First-principles data

* Pd3Ge (P63/mmc): DFT-r2SCAN E_f -0.32 eV/atom
* orthorhombic AlGaCu2Se4 (Aem2, No. 39), +1.2% (001) biaxial strain: SG4 ΔE vs. the undeformed cell 1.362 meV atom⁻¹, mean in-plane stress σ_∥ (positive = tensile) 0.879 GPa
* ZnSiSbP (I212121), on the lattice of ZnSiSbAs: DFT-PBEsol θ_D^el 336.8 K
* Ti4O5 (I4/m), -2% biaxial strain in the (001) plane: DFT-r2SCAN V/N 9.7 A^3/atom
* orthorhombic GaCu2AgTe4 (Pmm2, No. 25): DFT-r2SCAN density 6.143 g/cm³, average distance from each atom to its closest neighbor 2.572 Å
* monoclinic MnRh3As4 (Pm, No. 6): DFT (LDA) total magnetic moment per atom 0.14 Bohr magnetons per atom
* orthorhombic Ga3InZn4Zr8 (Immm, No. 71), -3% (010) biaxial strain: DFT-r2SCAN maximum distance from Zr to its first-shell neighbors 3.066 Å, lattice strain perpendicular to the (010) planes 3.837 %
* monoclinic Ge6Si5C3 (Cm, No. 8), ε_[001] = +1%, uniaxial: DFT-r2SCAN near-Fermi-level density of states (DOS, window half-width ≈ 0.4 eV) 0.056 states/eV per atom, ΔE vs. the undeformed cell 0.834 meV atom⁻¹, uniaxial stress (tension positive) 1.678 GPa
* triclinic MnMg2N3 (P-1, No. 2), ε_[001] = -1%, uniaxial: DFT-PBEsol V/N 11.6 A^3/atom
* ScRuZn5 (P4/mmm): DFT-r2SCAN lattice parameter a 4.340 Å, c-axis length 6.171 Å, density 6.757 g/cm³, average distance from each atom to its closest neighbor 2.607 Å, shortest Sc nearest-neighbour distance 2.818 Å, maximum distance from Sc to its first-shell neighbors 3.086 Å
* orthorhombic Ti5Si (Cmmm, No. 65): DFT (LDA) (remark: doubtful: the average over energy may be far from the value at the Fermi level itself, and can even change the other way) near-Fermi-level density of states (DOS, window half-width ≈ 0.2 eV) 1.268 states/eV per atom
* Ru6CoNi3 (P4mm): DFT-PBEsol (remark: doubtful) total magnetic moment per atom 0.12 Bohr magnetons per atom